## H interstitial in an amorphous In-Hf mixed oxide (In:Hf = 5:1 by moles of metal)
DD-PBE0 results
remark: a learned potential made the glass; not checked against measurements
site-to-site spread (1σ) in the (+1/-1) defect level with only the hydride included in charge state -1: 0.18 eV